boron nitride [#216], copper substituting for boron, charge +1, spin 3/2, about Td symmetry by DD-PBE0 on HSE06 geometries => sum of B atomic spin populations 0.00 electrons, sum of Cu atomic spin populations 0.84 electrons, sum of N atomic spin populations 2.15 electrons